Calculated properties

monoclinic (P21/c) Hf0.5Zr0.5O2 with La on 12.5% of the cation sites and Nb on 12.5% of the cation sites, stress-free, one quasi-random Hf12Zr12La4Nb4O64 cell by HSE06 hybrid DFT (remark: not checked against measurements) => mean optical permittivity 4.49
pair of neutral P and Tl atoms in vacuum, spin-polarized (unrestricted), lowest state found by scalar-relativistic r2SCAN => net number of unpaired spins (2.4 Å apart) 2
amorphous mixed oxide of indium, gallium and zinc in the atomic proportions 3:1:2, O atom (bonded to 1 In and 2 Ga; 2.71 Å from the defect) at interstitial H (charge +1; as a hydroxyl; nearest metals Zn at 2.5 Å, Ga at 2.5 Å, In at 2.6 Å, In at 2.8 Å and In at 2.9 Å) by r2SCAN meta-GGA (remark: not checked against measurements; a learned potential made the glass; without the cell's charged background, about 0.2 eV higher per unit of positive charge; with the core hole its sign may differ) => initial-state O 1s binding-energy shift (relative to its element's mean in the defect-free film) 0.15 eV, initial-state O 1s binding-energy shift (relative to the same atom without the defect) -0.32 eV
Ca-substituted polar orthorhombic ZrO2 with Ca on 3.12% of cation sites and 1.56% of the O sites vacant to compensate it, uniform switching through the tetragonal structure, (001) film, ε_biax = -1%, one quasirandom Zr31CaO63 cell by r2SCAN meta-GGA (remark: not checked against measurements) => switching barrier 33.4 meV per formula unit, energy of the reversed state relative to the start, with the dopants left in place 15.4 meV per formula unit, spontaneous polarization (half the charge switched along c) 50.1 μC/cm²
Si4O5N2/Si(001) interface, O atom (bonded to 2 Si at 1.63 to 1.65 Å with an angle of 120°; 5.2 Å from the defect's centre; 1.9 Å into the Si from the interface) at interstitial H (charge 0; spin moment 1 μB; 0.4 Å into the Si from the interface) in a stack by PBEsol ΔSCF on HSE06 geometries (remark: atoms' shifts narrowly missed their lab check; one small model of the interface; includes this model's interface dipole) => initial-state part of the O 1s shift (relative to the mean line inside the amorphous Si4O5N2 without the defect) -0.24 eV, final-state (screening) part of the O 1s shift (relative to the mean line inside the amorphous Si4O5N2 without the defect) -1.13 eV
(011)-twinned MnP-type NiSi with Si replaced by Cl at the twin boundary, 1.51 solutes per nm² of boundary by GGA-PBEsol (remark: not checked against measurements) => segregation energy from the same sort of site in bulk NiSi (negative if bound) (most stable site) -0.35 eV
amorphous ternary oxide containing indium and gallium in a mole ratio of 1 to 1, Ga atom (bonded to 4 O; 2.65 Å from the defect) at an O vacancy (charge +2; the missing O was bonded to 1 In and 2 Ga; nearest metals Ga at 1.9 Å, In at 2.5 Å, Ga at 2.7 Å, In at 3.4 Å and Ga at 3.5 Å) by HSE06 on r2SCAN geometries (remark: such values missed their lab check; a learned potential made the glass; includes a lasting rearrangement of the glass) => quadrupole coupling C_Q of ⁷¹Ga -24.8 MHz
a-InGaZnO4 (cooled at 3 K/ps) with interstitial H, charge -1, with H bonded to Zn at 1.60 Å, Ga at 1.97 Å, Zn at 2.24 Å, and 2.25 Å from the nearest O by r2SCAN meta-GGA (remark: a learned potential made the glass; this method's wavenumbers just missed their lab check) => highest harmonic wavenumber of H 1767 cm-1, Bader charge of H -0.47 e
amorphous SiO2 with 4.1 Si-CH3 per nm², N atom (in a molecule with no bond to the surface; bonded to 2 C and Sn; one of 4 alike) of intact adsorbed Sn(NMe2)4, coverage 0.69 per nm² by r2SCAN ΔSCF on r2SCAN+rVV10 geometries (remark: not checked against measurements; one small patch, and a learned potential made the glass) => core-level N 1s binding-energy shift (relative to N bonded to 2 C and Sn in gaseous Sn(NMe2)4) -0.61 eV, initial-state part of the N 1s shift (relative to N bonded to 2 C and Sn in gaseous Sn(NMe2)4) -0.09 eV, final-state (screening) part of the N 1s shift (relative to N bonded to 2 C and Sn in gaseous Sn(NMe2)4) -0.52 eV
[Co(C3H4N2)(H2O)5]²⁺(aq) ⇌ [Co(C3H4N2)(OH)(H2O)4]⁺(aq) + H⁺(aq), ligand, in any protonation state: imidazole by r2SCAN-D4/SMD//B3LYP-D4 with 12 explicit outer waters (remark: the same calculation in ωB97M-V/SMD missed its lab check; the method's mean absolute error on like measurements is 2.6 log units) => pKa at 25 °C 7.0
reaction MoO2(acac)2(g) + 1/3 HCOOH(g) → Mo(s) + 11/3 CH3CHO(g) + 3 CO(g), acac: acetylacetonate by optB88-vdW//rev-vdW-DF2 (remark: this method missed its lab check, putting depositions too far uphill) => electronic reaction energy 6.75 eV, reaction free energy with each gas at 1 bar (200 °C) 2.02 eV, reaction free energy with each gas at 1 bar (300 °C) 1.13 eV, reaction free energy with each gas at 1 bar (400 °C) 0.26 eV
F⁻ attack on a Ge(OH)3-OGe(OH)3 cluster representing GeO2 with Ge–O bond rupture in aqueous medium, 3 additional explicit water molecules, 1 M etchant, associative pathway, not the lowest path found by ωB97M-V/SMD//B3LYP-D4 (remark: this method missed its lab check) => Gibbs energy barrier at 25 °C (largest rise from the reactants or any minimum reached first) 67.2 kJ/mol